DFT results

SrLaGaTiO6 (R3, rhombohedral), neutral oxygen monovacancy (V_{O}), O-rich regime by DFT-r2SCAN -> defect formation energy 5.68 eV
Sc3Ag2Zn2 (Immm, orthorhombic), neutral zinc monovacancy (V_{Zn}), Zn-rich regime by DFT-r2SCAN -> defect formation energy 1.46 eV
Sr7Bi2S10 (C2), neutral S vacancy, S-rich by r2SCAN+rVV10 -> defect formation energy 2.61 eV
TiGe2O6 (Pnnm, orthorhombic), neutral oxygen monovacancy (V_{O}), O-rich regime by DFT-r2SCAN -> defect formation energy 4.52 eV
Na2Cd15Si8O32 (P-1), neutral Cd vacancy, Cd-rich by DFT-r2SCAN -> defect formation energy 3.68 eV
AlSiCN (P3m1, trigonal), neutral nitrogen monovacancy (V_{N}), N-rich regime by DFT-r2SCAN -> defect formation energy 5.21 eV
Fr2Pd3Se4 (Fmmm, orthorhombic), neutral selenium monovacancy (V_{Se}), Se-rich regime by DFT-r2SCAN -> defect formation energy 2.42 eV
Hf32O15N32 (P1, triclinic), neutral nitrogen monovacancy (V_{N}), N-rich regime by DFT-r2SCAN -> defect formation energy 4.14 eV
Y3Au4Zn2 (Amm2, orthorhombic), neutral zinc monovacancy (V_{Zn}), Zn-rich regime by DFT-r2SCAN -> defect formation energy 1.36 eV
RbRu2O6 (P-31m, trigonal), neutral oxygen monovacancy (V_{O}), O-rich regime by DFT-r2SCAN -> defect formation energy 1.34 eV
KMgBi (P63/mmc), neutral Mg vacancy, Mg-rich by DFT-r2SCAN -> defect formation energy 2.11 eV
Rb2CoTe3O12 (P-1, triclinic), neutral oxygen monovacancy (V_{O}), O-rich regime by r2SCAN+U -> defect formation energy 1.64 eV
Li2Mg3HfW2O12 (R3, rhombohedral), neutral oxygen monovacancy (V_{O}), O-rich regime by r2SCAN+U -> defect formation energy 5.99 eV
HfNb2C2 (Immm), neutral C vacancy, C-rich by DFT-r2SCAN -> defect formation energy 2.60 eV
Li2MgZr2N4 (R-3m, rhombohedral), neutral nitrogen monovacancy (V_{N}), N-rich regime by DFT-r2SCAN -> defect formation energy 4.01 eV
PdTa2O7 (C2/c, monoclinic), neutral oxygen monovacancy (V_{O}), O-rich regime by DFT-r2SCAN -> defect formation energy 1.79 eV
Ta29AsN50 (Amm2, orthorhombic), neutral nitrogen monovacancy (V_{N}), N-rich regime by DFT-r2SCAN -> defect formation energy 1.30 eV
Be3Ta2N4 (P63/mmc), neutral N vacancy, N-rich by DFT-r2SCAN -> defect formation energy 4.45 eV
Hf3Ni4Sb4 (I-42m), neutral Ni vacancy, Ni-rich by DFT-r2SCAN -> defect formation energy 1.42 eV
YNb3O6 (P6322, hexagonal), neutral niobium monovacancy (V_{Nb}), Nb-rich regime by DFT-r2SCAN -> defect formation energy 3.73 eV
Ba3SrZr2Nb2O12 (P-3, trigonal), neutral zirconium monovacancy (V_{Zr}), Zr-rich regime by DFT-r2SCAN -> defect formation energy 2.16 eV
AgGaO2 (Pna21), neutral O vacancy, O-rich by DFT-r2SCAN -> defect formation energy 3.05 eV
CaMgBiI (R-3m, rhombohedral), neutral iodine monovacancy (V_{I}), I-rich regime by r2SCAN+rVV10 -> defect formation energy 3.67 eV
LiSr4BiTe3 (P4/nmm, tetragonal), neutral tellurium monovacancy (V_{Te}), Te-rich regime by r2SCAN+rVV10 -> defect formation energy 4.59 eV